Simulation summary

crystal	symmetry	case	functional	result
Cd6SeTe5	P3m1, #156	-	PBE0@PBE	computed band gap 1.91 eV
CoNiGe4	P4/nmm, #129	-	DFT (PBE)	formation energy -0.16 eV/atom
TiNbO4	Cmmm, #65	-2% biaxial strain parallel to (100)	PET-OMAD-S (machine-learned potential)	energy relative to the unstrained cell 16.12 meV/atom; mean in-plane stress, positive in tension -12.39 GPa
Ru3NiSi4	R3, #146	-	PET-OMat-S (machine-learned potential)	volume 12.7 Å³/atom